Calculated properties

- low-density amorphous InGaZnO4 (4.75 g/cm³), In atom (neighbours O at 2.08, 2.12, 2.25 and 2.32 Å; nearest metal Ga at 2.95 Å; 1.89 Å from the defect) with the most spin in its sphere at an O vacancy (charge +1; the missing O was bonded to 1 In and 2 Zn; nearest metals In at 1.9 Å, Zn at 2.4 Å, Zn at 2.7 Å, Ga at 3.2 Å and Ga at 3.4 Å): HSE06 on r2SCAN geometries (remark: a learned potential made the glass; this form is never the stable one in HSE06) l = 0 component of the spin population in the atom's PAW augmentation sphere 0.174 electrons, p-projected spin density integrated over the atomic PAW sphere 0.082 electrons, atomic d spin population ρ_d within the PAW radius 0.007 electrons